Simulation summary

| crystal | space group | method | result |
|---|---|---|---|
| ThSiO4 | P2_1/c | Boltzmann equation in r2SCAN | share of the lattice thermal conductivity that is tunnelling between modes at 300 K by the Boltzmann equation in r2SCAN 9.81 %; ratio of the best direction's lattice thermal conductivity to the worst's at 300 K by the Boltzmann equation in r2SCAN 1.28; lattice thermal conductivity in its worst direction at 300 K by the Boltzmann equation in r2SCAN 3.45 W/(m K); mean width of the phonons, as a share of their frequency, in r2SCAN at 300 K 1.9 %; mean lattice thermal conductivity at 300 K by the Boltzmann equation in r2SCAN 3.85 W/(m K) |
| SrZrSe3 | Pnma | Boltzmann equation in r2SCAN | share of the lattice thermal conductivity that is tunnelling between modes at 300 K by the Boltzmann equation in r2SCAN 15.64 %; ratio of the best direction's lattice thermal conductivity to the worst's at 300 K by the Boltzmann equation in r2SCAN 2.94; lattice thermal conductivity in its worst direction at 300 K by the Boltzmann equation in r2SCAN 0.84 W/(m K); mean width of the phonons, as a share of their frequency, in r2SCAN at 300 K 2.6 %; mean lattice thermal conductivity in r2SCAN at 300 K 1.43 W/(m K) |